{"compound": "4H-SiC(0001) (top Si atoms each bonded to one H) after replacing 3.1 H/nm² with I", "system": "reaction H(surface) + HI(g) → I(surface) + H2(g), 0.98 nm² cell", "method": "(RPA+rSE)@PBEsol//r2SCAN+rVV10", "remark": "r2SCAN+rVV10 missed its lab check on metals; on the hexagonally stacked one of this polytype's two terraces", "cumulative average reaction energy up to this coverage, starting from zero [eV]": -0.89}
{"compound": "initially bare β-Si3N4(10-10), after replacing 1.5 N per nm² by 3 Br each", "system": "reaction N(surface) + 3 HBr(g) → 3 Br(surface) + NH3(g), 1.32 nm² cell", "method": "r2SCAN+rVV10", "remark": "not checked against measurements; a rebuilt layer, which a real surface needn't reach", "cumulative average reaction energy up to this coverage, starting from zero [eV]": -5.51, "coverage-averaged reaction energy, 0.8 nm⁻² → this coverage [eV]": -3.92}
{"compound": "Cl-substituted OH/Si(111) (one OH atop each outermost Si, 5.2 OH per nm² replaced)", "system": "reaction OH(surface) + HCl(g) → Cl(surface) + H2O(g), 1.15 nm² cell", "method": "r2SCAN+rVV10", "remark": "this method missed its lab check on metals", "cumulative average reaction energy up to this coverage, starting from zero [eV]": -0.16, "coverage-averaged reaction energy, 2.6 nm⁻² → this coverage [eV]": -0.13}
{"compound": "clean Rh(100) surface after uptake of 10.5 I atoms/nm²", "system": "reaction I(g) → I(surface), 1.15 nm² cell", "method": "RPBE//r2SCAN+rVV10", "remark": "r2SCAN+rVV10 missed its lab check; a rebuilt layer, which a real surface needn't reach; r2SCAN+rVV10's magnetism here may be an artefact", "cumulative average reaction energy up to this coverage, starting from zero [eV]": -1.94}
{"compound": "initially bare rutile-phase SnO2(110) with O replaced by Br (2 Br per O) at an areal density of 0.8 O nm⁻²", "system": "reaction O(surface) + Br2(g) → 2 Br(surface) + 1/2 O2(g), 1.29 nm² cell", "method": "r2SCAN+rVV10", "remark": "not checked against measurements; sensitive to the slab's thickness", "cumulative average reaction energy up to this coverage, starting from zero [eV]": -1.10}
{"compound": "clean Au(111) surface after uptake of 27.5 F atoms/nm²", "system": "reaction F(g) → F(surface), 0.87 nm² cell", "method": "RPBE//r2SCAN+rVV10", "remark": "r2SCAN+rVV10 missed its lab check; a rebuilt layer, which a real surface needn't reach", "cumulative average reaction energy up to this coverage, starting from zero [eV]": -2.27}
{"compound": "initially bare ZrN(100), after adsorbing 9.5 Br per nm²", "system": "reaction HBr(g) → Br(surface) + 1/2 H2(g), 0.84 nm² cell", "method": "RPBE//r2SCAN+rVV10", "remark": "not checked against measurements", "cumulative average reaction energy up to this coverage, starting from zero [eV]": -1.11}
{"compound": "rearranged surface-fluorinated wz-ZnO(10-10) slab bearing F, with a further 2 F substituted for each of 4.5 O atoms per nm²", "system": "reaction O(surface) + F2(g) → 2 F(surface) + 1/2 O2(g), 1.34 nm² cell", "method": "HSE06//r2SCAN+rVV10", "remark": "not checked against measurements; a rebuilt layer, which a real surface needn't reach", "cumulative average reaction energy up to this coverage, starting from zero [eV]": -3.95}